First-principles data

crystal; symmetry; case; theory; remark; result
the aqueous equilibrium [Hg(NH3)4]²⁺ + NH3 ⇌ [Hg(NH3)5]²⁺; -; -; LC-ωPBE-D3(BJ)/SMD//B3LYP-D4 with no outer waters; "the same calculation in ωB97M-V/SMD missed its lab check; the method's mean absolute error on like measurements is 8.8 log units"; lg K for complex formation at 25 °C -2.4
Cu_Se defect in a free-standing 2H-WSe2 monolayer; -; -; r2SCAN+rVV10; such values missed their lab check; "(+/0) CTL above the VBM 0.42 eV; (+/0) CTL below the CBM 1.28 eV; position of the +1/0 defect transition level relative to E_vac -4.93 eV; (0/-) CTL above the VBM 1.40 eV; (0/-) CTL below the CBM 0.31 eV; position of the 0/-1 defect transition level relative to E_vac -3.95 eV"
the gas-phase dissociation ZrCl3(OSiH3)⁺ → ZrCl3 + SiH3O⁺ (rearranged); -; -; ωB97M-V//ωB97X-D3(BJ); not checked against measurements; ΔE of dissociation at 0 K 0.91 eV
formation of 2 carbon adatoms from surface-bound C2 on the Si-terminated (10-12) facet of NbSi2; -; -; optB88-vdW//rev-vdW-DF2; not checked against measurements; ΔE_rxn (species adsorbed separately) 0.21 eV
amorphous SiO2 with 4.1 OH per nm²; -; band of the O-H stretch of OH bonded to Si (2 modes per cell) at the reacting site after the step O-H* + O-HfCl3* → (O)2HfCl2* + HCl (earlier: HfCl4 binds at O-H and loses Cl as HCl), 1.5 nm² cell; DFT-PBEsol; "such values missed their lab check in r2SCAN+rVV10; one small patch, and a learned potential made the glass; the product may have lower forms"; harmonic band position averaged over modes with intensities as weights 3732 cm⁻¹
diamond-cubic Ge; -; fluorine in an interstitial position adjacent to aluminum at a substitutional site, at the measured lattice, charge -2, atom: Al with 1 F at 1.80 Å and 4 Ge at 2.45 to 2.58 Å, part of the defect; PBEsol ΔSCF on r2SCAN geometries; "such values missed their lab check, which had only other elements; one k-point can split like atoms by about 0.3 eV"; Al 2p core-level binding energy shift relative to substitutional Al on the Ge site in charge state -1 -0.06 eV
CFCO* → CF* + CO* on Rh(211); -; -; rev-vdW-DF2; this method missed its lab check; E_TS − E_IS, with the adsorbed reactant as initial state 0.74 eV
C; Fd-3m; in compression along [111], other stresses relaxed; DFT-r2SCAN; -; "C–C distance for the most elongated neighbor pair under 10% compressive strain 1.525 Å; C–C distance for the most elongated neighbor pair under 12% compressive strain 1.523 Å; C–C distance for the most elongated neighbor pair under 14% compressive strain 1.521 Å; C–C distance for the most elongated neighbor pair under 16% compressive strain 1.520 Å; C–C distance for the most elongated neighbor pair under 18% compressive strain 1.520 Å; C–C distance for the most elongated neighbor pair under 20% compressive strain 1.522 Å"